DFT results

Crystal & Case & Theory & Remark & Backward pull on the HF unit 134.8 fs into the trajectory [eV/Å] & Backward pull on the HF unit 163.3 fs into the trajectory [eV/Å] & Backward pull on the HF unit 197.8 fs into the trajectory [eV/Å] \\
\hline
rearranged amorphous SiO2 with free OH, then modified by adding 5.5 HF per nm² & recoil ejection of HF from the surface, kick along the outward normal to the group HF as a whole, which has no covalent bonds to the surface and whose F lies 2.78 Å below the highest atom, 1.45 nm² cell at 0 K, one trajectory after a recoil of 1.144 eV & r2SCAN molecular dynamics & may be off, as the trajectory didn't conserve energy well; a learned potential made the glass & 0.20 & 0.18 & 0.09 \\